- GaAlN2 (P3m1): PET-MAD-S 1.6 (machine-learned potential) (remark: without LO-TO splitting) highest Γ-point phonon frequency 778 cm⁻¹
- Lu₂GaScO₆ (lutetium gallium scandium oxide) (P6̄m2): MACE-MPA-0+D3(BJ) (machine-learned potential) (remark: without LO-TO splitting) highest Γ-point phonon frequency 669 cm⁻¹
- Hf5VC4 (P-3m1): PET-OMat-S (machine-learned potential) (remark: without LO-TO splitting) highest Γ-point phonon frequency 636 cm⁻¹
- CsSr2AsI2 (P-6m2): GGA-PBEsol (remark: without LO-TO splitting) highest Γ-point phonon frequency 167 cm⁻¹